Simulation summary

Compound  Case  Functional  Remark  Energy relative to AbC AcA stacking [meV per unit cell]  d$_{int}$ (distance between the layers' facing atomic planes) [angstrom]  Potential step (top vacuum minus bottom vacuum) [mV]
antiparallel bilayer of H-WTe2 on PtS2 with its upper layer shifted 5/12 of the cell's long diagonal from AbC CbC stacking  sites lettered from the bottom, anions in capitals, strained to a common lattice, AbC AcA is at 1/3  r²SCAN+rVV10  not checked against measurements  16.13  3.253  357.3